Calculated properties

MgTiPd in #129, Nb replacing Ti, 1 of 8 replaced | optB88-vdW (remark: doubtful: it includes the strain energy of another functional's geometry) | substitution energy 0.44 eV
ordered SrCuSi1.75Ge0.25 in #8 | DFT-PBEsol | volume 18.8 Å³ per atom
MgCd2Hg4Te7 in #8, Sb replacing Te (next to 3 Cd and 1 Hg), 1 of 21 replaced | r2SCAN+D3(BJ)-ATM+SOC (remark: doubtful: it includes the strain energy of another functional's geometry) | substitution energy 1.30 eV
ordered In0.125Ga0.75Al0.125N in #216, neutral Ga vacancy, 32-site supercell | DFT-r2SCAN | calculated widest gap near the Fermi level 0.211 eV | calculated gap between filled and empty levels 0.000 eV